F1 Li1 S1 Sr1 (space group P4/nmm, No. 129) by r2SCAN → formation energy -2.78 eV per atom
C3 Ca1 Cs1 N3 (space group Fm-3m, No. 225) by HSE06 → calculated least direct gap 6.68 eV
B19 VPt (space group Pmma) by PBE → density 14.17 g/cm³, energy above competing phases -56 meV/atom, cohesive energy 6.02 eV/atom, states at Fermi level 0.60 per eV per atom
B1 La1 Se3 (space group Pna2₁, No. 33) by r2SCAN+rVV10 → net magnetic moment 0.00 μB per atom